First-principles data

We ran r2SCAN+D4 on ordered Bi$_{2}$Te$_{1.5}$S$_{1.5}$ [Pmn2$_{1}$] (remark: doubtful: it includes the strain energy of another functional's geometry) and found that its enthalpy of mixing ΔH$_{mix}$ from the Pnma end members Bi$_{2}$S$_{3}$ and Bi$_{2}$Te$_{3}$ is 54.09 meV atom⁻¹.
We ran vdW-DF2 on ordered Bi$_{2}$Te$_{0.75}$S$_{2.25}$ [Pm] (remark: doubtful: the cell and its end members may not have kept one structure) and found that its enthalpy of mixing ΔH$_{mix}$ from the Pnma end members Bi$_{2}$S$_{3}$ and Bi$_{2}$Te$_{3}$ is 18.30 meV atom⁻¹.